Computed values

r2SCAN+rVV10 with HSE06 band edges gives a substitutional Cr impurity at the Ti site in ilmenite-type TiSnO₃ (growth conditions giving the lowest defect formation energy) (remark: further charges may be stable) a formation energy with Fermi level in mid gap of 0.03 eV. r²SCAN gives Y4Au2O (P21/m) a spin polarisation at Fermi level of 3 %. r2SCAN+rVV10 gives the 197Au Mössbauer effect in SrAuSb (P6₃/mmc) a quadrupole splitting (Au) of 4.22 mm/s, a field gradient Vzz (Au) of 39.8 ×10²¹ V/m² and a field gradient's asymmetry (Au) of 0.00. r²SCAN predicts that Y2NiAu (P21/m) has a field gradient Vzz (Au) of -19.9 ×10²¹ V/m² and a field gradient's asymmetry (Au) of 0.63.